Computed values

the gas-phase protolysis GeCl3NH2 + NH3 → GeCl2(NH2)2 + HCl; ωB97X-D3(BJ); r(Ge–Cl) of the reacting bond in the first reactant: 2.12 angstrom; Mayer bond order in reactant 1 of the Ge–Cl bond involved in the reaction: 1.10; first reactant's Hirshfeld charge on germanium: 0.46 e; second reactant's reacting H–N bond length: 1.01 angstrom; Mayer bond order (MBO) of the reactive H–N bond in the second reactant: 1.00